| compound | space group | case | theory | remark | result | experiment |
|---|---|---|---|---|---|---|
| silver dicyanamide | Cmcm | -1% uniaxial strain along [001] | DFT-PBEsol | doubtful | harmonic average of the effective mass of holes over crystal directions 1.165 m₀ | - |
| Ga5NPAs3 | P1 | P1 order with 45% unlike pairs | DFT-PBEsol | doubtful: it relaxed to a cell whose proportions differ from the given one's by over 8% | energy relative to the Cm ordering with 42% unlike pairs 2.198 meV atom⁻¹ | - |
| Ba$_{2}$PdS | P4/mmm | - | DFT-HSE06 | - | volumetric mass density 5.111 g/cm3; avg. NN distance r$_{NN}$ 3.221 Å | - |
| Ni2In-type strontium fluoride | - | at 12 GPa | DFT-r2SCAN | - | photon energy at which the absorption coefficient reaches 10 μm⁻¹ 8.664 eV; reflectivity R(λ = 589 nm) 5.279 %; index of refraction at 589 nm 1.597; absorption index k at 589 nm 0.000; index of refraction at 193 nm 1.712; absorption index k at 193 nm 0.000 | SrF2 (Fm-3m) at ambient pressure: refractive index 1.442 (at 589 nm, 298 K) |
| C$_{24}$H$_{16}$S$_{2}$ | P2$_{1}$/c | - | HSE06+D3 | - | calculated minimum vertical band gap 2.638 eV; harmonic average of the effective mass of holes over crystal directions 2.369 m₀ | - |
| Ga$_{5}$InP$_{4}$Sb$_{2}$ | Pmm2 | - | DFT-r2SCAN | - | volumetric mass density 4.832 g/cm3; avg. NN distance r$_{NN}$ 2.428 Å; length of lattice vector a 4.060 Å; lattice parameter b 12.18 Å; lattice parameter c 5.773 Å; average distance from the In site to its 4 nearest neighbors 2.570 Å | - |
| Ag7Cu | P4/mmm | +2% biaxial strain in the (110) plane | DFT-PBEsol | - | electronic DOS in a window of about ±0.2 eV centered on the Fermi energy 0.283 states/eV per atom; E(ε) − E(0) 4.343 meV atom⁻¹; mean biaxial stress (tension positive) 2.170 GPa | - |
| Rb$_{2}$Sn$_{2}$SbBi | P3m1 | - | DFT-HSE06 | - | E$_{form}$ -0.3 eV atom⁻¹ | - |
| Bi2Si3O9 | P63/m | +2.4% uniaxial strain along [1-100] | PET-OMAD-S (machine-learned potential) | - | E(ε) − E(0) 2.707 meV atom⁻¹; applied uniaxial stress (σ > 0 for tension) 2.602 GPa | - |
| CsRbLi$_{2}$Br$_{4}$ | Imm2 | +2.4% shear strain between [100] and [010] | DFT-r2SCAN | - | CBM effective mass 0.39 m₀ | - |
| Pt$_{3}$NiZn | Cmcm | spins ferromagnetic | DFT-r2SCAN | - | E$_{form}$ -0.3 eV atom⁻¹ | - |
| Cr$_{4}$Cd$_{2}$CAs | P-3m1 | - | PET-OMat-S (machine-learned potential) | not the ground state; doubtful: it relaxed to a cell whose proportions differ from the given one's by over 8%; without LO-TO splitting | top zone-centre optical mode 632 cm^-1 | - |
| titanium monosilicide | P4/mmm | - | PET-OMAD-S (machine-learned potential) | - | cell volume per atom 14 A^3/atom | - |
| Na$_{2}$SiMoN$_{4}$ | I-4 | - | PBEsol+DMFT | - | largest screened d-shell local moment in the paramagnetic phase 0.000 Bohr magnetons; largest instantaneous d-shell moment m$_{inst}$ 1.652 Bohr magnetons | - |
| BaCuCrAs2 | I-4m2, no. 119 | FM configuration | DFT-r2SCAN | - | net magnetization 0.6 Bohr magnetons per atom | - |
| NiAg2CuAl4 | P3m1 | - | PET-OMat-S (machine-learned potential) | - | E$_{form}$ -0.2 eV atom⁻¹ | - |